DFT results

| Compound | Space group | System | Method | Result |
|---|---|---|---|---|
| Ta3N5 | Cmcm | at 300 K | r2SCAN | a-axis lattice thermal conductivity 17 W/mK; κph ∥ b 11 W/mK; c-axis lattice thermal conductivity 14 W/mK |
| LaAl(BO3)2 | R-3 | for T = 600 K | r2SCAN | a-axis lattice thermal conductivity 3.6 W/mK; κph ∥ b 3.6 W/mK; c-axis lattice thermal conductivity 2.1 W/mK |
| SrCo4O8 | C2/m | for T = 600 K | r2SCAN+U | lattice thermal conductivity κL 11 W/mK; κL (isotopically pure) 11 W/mK; κph with boundary scattering for 100 nm grains 9.6 W/mK; thermal diffusivity of the lattice 3.8 mm²/s; ρc_v 3.04 MJ/(m³ K); heat-capacity-weighted anharmonic phonon linewidth as a percentage of frequency 1.4 |
| OsGa3 | P42/mnm | at 600 K | r2SCAN | a-axis lattice thermal conductivity 3.4 W/mK; κph ∥ b 3.4 W/mK; c-axis lattice thermal conductivity 2.8 W/mK |
| La3Y2Ga3O12 | Ia-3d | at 600 K | r2SCAN | lattice thermal conductivity κL 2.6 W/mK; κL (isotopically pure) 2.7 W/mK; κph with boundary scattering for 100 nm grains 2.0 W/mK; thermal diffusivity of the lattice 0.93 mm²/s; ρc_v 2.76 MJ/(m³ K); heat-capacity-weighted anharmonic phonon linewidth as a percentage of frequency 3.8 |
| Ba5SrTe6 | C2/m | for T = 300 K | r2SCAN+rVV10 | lattice thermal conductivity κL 5.8 W/mK; κL (isotopically pure) 5.9 W/mK; κph with boundary scattering for 100 nm grains 4.0 W/mK; thermal diffusivity of the lattice 6.0 mm²/s; ρc_v 0.97 MJ/(m³ K); heat-capacity-weighted anharmonic phonon linewidth as a percentage of frequency 0.90 |
| rhombohedral YOF | R-3m | at 300 K | r2SCAN | a-axis lattice thermal conductivity 8.5 W/mK; κph ∥ b 8.5 W/mK; c-axis lattice thermal conductivity 5.9 W/mK |
| BaZn2(AsO4)2 | R-3 | at 600 K | r2SCAN | a-axis lattice thermal conductivity 1.5 W/mK; κph ∥ b 1.5 W/mK; c-axis lattice thermal conductivity 0.93 W/mK |
| ordered CaHf0.5Zr0.5O3 | P2_1/c | for T = 300 K | r2SCAN | lattice thermal conductivity κL 4.5 W/mK; κL (isotopically pure) 4.5 W/mK; κph with boundary scattering for 100 nm grains 3.3 W/mK; thermal diffusivity of the lattice 1.7 mm²/s; ρc_v 2.60 MJ/(m³ K); heat-capacity-weighted anharmonic phonon linewidth as a percentage of frequency 2.5 |
| PON | I212121 | at 300 K | r2SCAN | a-axis lattice thermal conductivity 55 W/mK; κph ∥ b 63 W/mK; c-axis lattice thermal conductivity 50 W/mK |
| ZnPdF6 | R-3 | for T = 600 K | r2SCAN | lattice thermal conductivity κL 3.4 W/mK; κL (isotopically pure) 3.4 W/mK; κph with boundary scattering for 100 nm grains 2.9 W/mK; thermal diffusivity of the lattice 1.0 mm²/s; ρc_v 3.24 MJ/(m³ K); heat-capacity-weighted anharmonic phonon linewidth as a percentage of frequency 6.2 |
| LaTeCl | P4/nmm | for T = 300 K | r2SCAN+rVV10 | a-axis lattice thermal conductivity 4.6 W/mK; κph ∥ b 4.6 W/mK; c-axis lattice thermal conductivity 3.5 W/mK |
| AuGaS2 | R-3m | for T = 300 K | r2SCAN | a-axis lattice thermal conductivity 5.4 W/mK; κph ∥ b 5.4 W/mK; c-axis lattice thermal conductivity 12 W/mK |
| scheelite-type LiScF4 | - | for T = 300 K | r2SCAN | lattice thermal conductivity κL 5.2 W/mK; κL (isotopically pure) 5.2 W/mK; κph with boundary scattering for 100 nm grains 4.3 W/mK; thermal diffusivity of the lattice 1.6 mm²/s; ρc_v 3.24 MJ/(m³ K); heat-capacity-weighted anharmonic phonon linewidth as a percentage of frequency 3.4 |
| Cs2PdCl4 | P4/mmm | for T = 300 K | r2SCAN+rVV10 | a-axis lattice thermal conductivity 0.69 W/mK; κph ∥ b 0.69 W/mK; c-axis lattice thermal conductivity 0.92 W/mK |
| Mg14ZnMnO16 | Pmmm | for T = 300 K | r2SCAN+U | a-axis lattice thermal conductivity 25 W/mK; κph ∥ b 25 W/mK; c-axis lattice thermal conductivity 23 W/mK |